Simulation summary

Formula; Method; Remark; Result
Σ59 (7-13)[11-2] symmetric tilt grain boundary in rock-salt ZrN; r²SCAN; -; maximum interstitial hole radius (hole center to nearest nucleus) 2.33 Å
fcc Al Σ11[1-10](554)/(-1-18) ATGB; r²SCAN; -; maximum interstitial hole radius (hole center to nearest nucleus) 2.23 Å
the asymmetric 52.2° grain boundary (5 -11 3)/(-5 -9 7) (Σ31) in fluorite CoSi2; r²SCAN; may depend on the cell's size; distance from the center of the largest interstitial hole to the nearest nucleus 2.28 Å
diamond-structure Si asymmetric tilt GB (Σ = 3, GB planes (11-1) and (-1-15), tilt axis [1-10]); r²SCAN; a lower structure may exist; maximum interstitial hole radius (hole center to nearest nucleus) 3.03 Å
Σ59 (7-13)[11-2] symmetric tilt grain boundary in rock-salt TaC; r²SCAN; -; maximum interstitial hole radius (hole center to nearest nucleus) 2.28 Å
asymmetric 43.1° grain boundary (3 -15 5)/(13 -9 3) (Σ37) in fcc Rh; r²SCAN; -; distance from the center of the largest interstitial hole to the nearest nucleus 2.22 Å
the Σ7 (21-30) twin boundary in WC-type TaN; r²SCAN; a lower structure may exist; maximum interstitial hole radius (hole center to nearest nucleus) 2.34 Å
Σ41 (540)[001] symmetric tilt grain boundary in fcc Ag; r²SCAN; "a lower structure may exist; may depend on the cell's size"; maximum interstitial hole radius (hole center to nearest nucleus) 2.35 Å
the asymmetric 40.5° grain boundary (5 -14 3)/(-5 -13 6) (Σ23) in CsCl-type RhAl; r²SCAN; -; distance from the center of the largest interstitial hole to the nearest nucleus 2.18 Å
Σ29 (423)[11-2] symmetric tilt grain boundary in CsCl-type RuAl; r²SCAN; -; maximum interstitial hole radius (hole center to nearest nucleus) 2.06 Å
a fault with a vector of about [0.44 -0.38 0.5], which began as the Ni-rich antiphase boundary on (2 1 0) with displacement vector 1/2[1 -1 1] in CsCl-type NiAl; r²SCAN; it slid to another displacement vector as it relaxed; distance from the center of the largest interstitial hole to the nearest nucleus 1.65 Å
Al-rich antiphase boundary on (1 1 1) with displacement vector 1/2[1 0 0] in fluorite PtAl2; r²SCAN; -; distance from the center of the largest interstitial hole to the nearest nucleus 2.56 Å